First-principles data

Compound	Functional	Interface energy [J/m2]
InAlP2(001) covered by platinum monogermanide	DFT-r2SCAN	0.63
Hf2Si on Si(001), with segregated C	DFT-r2SCAN	1.19
TiPt8 on 4H-SiC(000-1)	DFT-r2SCAN	0.38
H-terminated diamond(110) covered by nickel germanide	DFT-r2SCAN	0.53